uncovered GaN(101̄0) substrate, recoil ejection of N from the surface, 9.16 eV primary knock-on atom N, 0.91 Å deeper than the outermost atom, 4 N–Ga bonds to the slab, directed along the normal toward vacuum, 0.99 nm² cell, 0 K, one simulation by r2SCAN molecular dynamics → local magnetic moment in the atomic spheres of the N at 55.15 fs 1.71 Bohr magnetons, local magnetic moment in the atomic spheres of the N at 74.76 fs 1.82 Bohr magnetons, local magnetic moment in the atomic spheres of the N at 97.22 fs 1.88 Bohr magnetons
initially adsorbate-free Mo(110) slab with N added at an areal density of 14.3 nm⁻², recoil ejection of N from the surface, single recoil event of 8.372 eV, outermost N knocked outward at 0° to the surface normal, 2 N-Mo bonds to the substrate, 0.84 nm² supercell at 0 K by r2SCAN molecular dynamics → local magnetic moment in the atomic spheres of the N at 5.23 fs 0.00 Bohr magnetons, local magnetic moment in the atomic spheres of the N at 11.66 fs 1.07 Bohr magnetons, local magnetic moment in the atomic spheres of the N at 19.66 fs 1.42 Bohr magnetons, local magnetic moment in the atomic spheres of the N at 29.15 fs 1.65 Bohr magnetons, local magnetic moment in the atomic spheres of the N at 39.94 fs 1.76 Bohr magnetons, local magnetic moment in the atomic spheres of the N at 53.88 fs 1.84 Bohr magnetons